DFT results

According to DD-PBE0 on HSE06 geometries, Zn on Si's site next to interstitial Fe in diamond cubic Si (Fd-3m) (charge -1, spin 3/2, about C3v symmetry, nucleus: Si with 4 Si at 2.34 to 2.37 Å, 4.44 Å from the atom with the most spin, mean of 6 alike) has a local spin population from Voronoi analysis of 0.010 electrons.
At the HSE level, the Si<sub>C</sub>–V<sub>C</sub> center in 4H-SiC (P6<sub>3</sub>mc, hexagonal) (4H polytype, charge -1, spin 1/2, on the quasi-cubic site of C and the quasi-cubic site of C, about C1 symmetry, nucleus: Si with 4 Si at 2.17 to 2.22 Å, part of the defect, 3.35 Å from the atom with the most spin) shows a local spin population from Voronoi analysis of 0.005 electrons, a spin-up minus spin-down p occupation in the atom's PAW sphere of -0.003 electrons and an atomic d spin population ρ<sub>d</sub> (PAW sphere) of 0.001 electrons.
According to HSE, Mg on Hf's site next to N on O's site in monoclinic HfO2 (P21/c) (charge +2, spin 1/2, on the O site with 3 Hf at a mean 2.08 Å, about C1 symmetry, nucleus: Hf with 7 O at 2.03 to 2.44 Å, 3.51 Å from the atom with the most spin) has a local spin population from Voronoi analysis of 0.003 electrons and an atomic d spin population ρ<sub>d</sub> (PAW sphere) of 0.002 electrons.